Calculated properties

DFT-r2SCAN run on MoC (P-6m2), Rh diffusing by the vacancy mechanism, on Mo's site, paired with a vacancy of Mo, rich limits set by the pure elements or spontaneous vacancies, ignoring other compounds (remark: this method missed its lab check; diffusion in real samples may be far faster) finished: diffusion activation energy at the equilibrium vacancy concentration under Mo-rich conditions = 8.79 eV, diffusion activation energy at the equilibrium vacancy concentration under C-rich conditions = 8.36 eV
PBEsol on HSE06 geometries run on monoclinic HfO2 (P21/c), interstitial Ir, charge +2, spin 1/2, about Ci symmetry, nucleus: Ir with 4 O at 2.01 to 2.03 Å and 2 Hf at 2.58 Å, part of the defect and with the most spin finished: spin-up minus spin-down electron count in the atom's Voronoi cell = 0.690 electrons
PBEsol on r2SCAN geometries run on AlTiN2 (I41/amd), Va_N-mediated Rh_N diffusion, an ordered alloy (remark: not checked against measurements; activation energies built on it missed their lab check) finished: migration barrier in all three dimensions = 3.54 eV, energy of the highest solute–vacancy exchange transition state above the lowest-energy solute–vacancy pair = 0.85 eV
DFT-r2SCAN run on amorphous mixed oxide of indium, gallium and zinc in the atomic proportions 1:3:6, O atom (bonded to 1 Ga and 3 Zn; 3.70 Å from the defect) at interstitial H (charge +1; as a hydroxyl; nearest metals Zn at 2.4 Å, Zn at 2.4 Å, Zn at 2.5 Å, Ga at 2.6 Å and Zn at 2.6 Å) (remark: not checked against measurements; a learned potential made the glass; without the cell's charged background, about 0.2 eV higher per unit of positive charge; with the core hole its sign may differ) finished: initial-state O 1s core-level shift (CLS) from the mean O binding energy in the defect-free film = 0.43 eV, initial-state O 1s core-level binding energy shift relative to the same atom in the defect-free structure = -0.15 eV
DFT-r2SCAN run on Si dangling bond (backed by two C and one O) with added H near the interface of SiO2 on 3C-SiC(001), 0.7 Å into the 3C-SiC from interface 1 (remark: one site in one model; shallow levels aren't counted; a lower structure may be missing) finished: stable charge across the gap of 3C-SiC = 0.00 e
RPBE ΔSCF on r2SCAN+rVV10 geometries run on clean Ir(111), Mg atom (in C5H5Mg; bonded to 5 C, and to 3 Ir of the surface) of reacted MgCp2 (split into C5H5Mg (on Ir) and C5H5 (on Ir)), coverage 0.98 per nm² (remark: its lab check passed, but had no case like this; its calibration, in a metal, may not carry over; other products may be lower) finished: Mg 2p3/2 core-level binding energy relative to EF (calibrated against one experimental peak) = 49.56 eV
r2SCAN+rVV10 run on non-crystalline SiO2 with 4.1 F atoms per square nanometre, etch step (*O)SiF3 + H(g) → *O• + SiHF3(g) (H• breaking the last Si-O back bond, from the Si side; once the site has reacted with 2 HF), at a site where one Si atom starts bonded to F at 1.56, F at 1.57, F at 1.57, O at 1.60 Å, 1.45 nm² cell (remark: one patch of a glass that a learned potential made; one site of one small amorphous model; the surface is metastable, as it has a lower form) finished: ΔZPE of adsorption before reaction = 0.03 eV
DFT-r2SCAN run on hafnon (HfSiO4), Co incorporated on the Hf sublattice, net spin 4 μB at charge -1 and 3 μB at charge -2 finished: mass-weighted displacement ΔQ between charge states -1 and -2 = 2.03 amu^½ Å, ΔR_max between charge states -1 and -2 = 0.15 Å
rev-vdW-DF2//r2SCAN+rVV10 run on mono-Cl-terminated Si(111), one Cl per top-layer Si, etch step Cl(g) → Cl (on the site's own Si), with the surface's Si-Si and Si-Si (the named bond) parted, and Si-Cl formed (the first reaction of Cl• near the Si-Si back bond of (*Si)2SiCl2; once the site has reacted with 1 Cl2), 1.15 nm² cell (remark: r2SCAN+rVV10 missed its lab check on barriers; an adsorbed atom starts beneath the surface; another bond may react more easily; includes the strain of a crowded layer; its electronic state is in doubt; semilocal DFT tends to lower or remove radicals' barriers) finished: transition-state energy relative to the final state, ETS − EFS = 2.30 eV
DD-PBE0 on HSE06 geometries run on wurtzite GaN (P63mc), Mn on Ga's site next to Sc on Ga's site, charge -1, spin 5/2, about Cs symmetry, nucleus: Mn with 4 N at 2.06 to 2.08 Å, part of the defect and with the most spin (remark: not checked against measurements) finished: CQ(⁵⁵Mn) = -2.15 MHz
a collision-limit estimate on CCSD(T)//PBE0-D3(BJ) run on gas-phase reaction WCp2H2 → WCpH2 + Cp (remark: not checked against measurements; a ground state's spin is unsure) finished: log10 of an upper bound on the high-pressure rate constant in s⁻¹ at 200 °C = -37.3, log10 of an upper bound on the high-pressure rate constant in s⁻¹ at 300 °C = -26.7, log10 of an upper bound on the high-pressure rate constant in s⁻¹ at 400 °C = -19.3
ωB97X-D3(BJ) run on W(NH2)F5···NH3 precursor complex on the gas-phase protolysis pathway to W(NH2)2F4 + HF, singlet finished: molar entropy at 298 K and 1 bar referenced to the isolated reactants = -154.0 J/(mol K), Hirshfeld fragment charge (first reactant) = -0.28 e
r2SCAN+rVV10 run on clean Al(111), band of the skeletal bend at CH bonded to two C and Ru (mixed with the bend of CH bonded to two C and Ru; skeletal bend at Ru bonded to four Al and five C; the higher in wavenumber of 2 such; 2 modes per cell) at the reacting site after the step RuCp2 → Ru(C5H5)* + C5H5*, 1.1 nm² cell (remark: such values missed their lab check in r2SCAN+rVV10; the product may have lower forms) finished: intensity-weighted band centre (harmonic) = 828 cm-1
DD-PBE0 on HSE06 geometries run on ZrHfO4 (Pc), La-W pair (La_Zr–W_Hf), polar orthorhombic phase, Hf and Zr in alternate (001) planes, charge -1, spin 1, about C1 symmetry, nucleus: Zr with 7 O at 2.04 to 2.25 Å, 3.43 Å from the atom with the most spin (remark: hardly checked against measurements for such a metal; the isotropic part is numerically unsure by about 3 MHz; the isotropic part lacks core polarization) finished: isotropic component of the ⁹¹Zr hyperfine tensor = -5.97 MHz
LAK on r2SCAN geometries run on amorphous In-Zn-O with In:Zn = 1:2, H atom (of a hydroxyl; nearest O at 0.987 and 1.75 Å; its O has Zn at 1.99 Å (which has 4 O), Zn at 2.00 Å (4 O), Zn at 2.15 Å (4 O)) at interstitial H (charge +1; as a hydroxyl; nearest metals Zn at 2.3 Å, Zn at 2.5 Å, Zn at 2.5 Å, In at 2.6 Å and Zn at 2.7 Å) (remark: such values missed their lab check, which had only other elements; a learned potential made the glass) finished: ²H quadrupolar coupling constant (C_Q) = 0.224 MHz, quadrupolar asymmetry parameter ηQ = 0.04
RPBE//r2SCAN+rVV10 run on reconstructed clean C54-TiSi2(001) after adsorption of 3.8 I per nm², reaction 1/2 I2(g) → I(surface), 1.57 nm² cell (remark: not checked against measurements; a rebuilt layer, which a real surface needn't reach; r2SCAN+rVV10's magnetism here may be an artefact) finished: mean differential reaction energy over the range from zero to this coverage = -1.47 eV, incremental reaction energy, averaged from 0.6 per nm² up to this coverage = -1.49 eV